First-principles data

* underdense amorphous InGaZnO4 of density 5.24 g/cm³, O atom (bonded to 1 In and 2 Ga; 2.87 Å from the defect) at an O vacancy holding one H (charge -1; as H on metal; the missing O was bonded to 2 Ga and 1 Zn; nearest metals Zn at 1.5 Å, Ga at 1.7 Å, Ga at 2.1 Å, In at 3.3 Å and In at 3.8 Å): DFT-r2SCAN (remark: not checked against measurements; a learned potential made the glass; metals trap two of the electrons, and in HSE06 such forms are almost never as stable as charge +1; without the cell's charged background, about 0.2 eV higher per unit of positive charge; with the core hole its sign may differ) initial-state O 1s binding-energy shift (relative to its element's mean in the defect-free film) 0.14 eV, initial-state O 1s binding-energy shift (relative to the same atom without the defect) 0.06 eV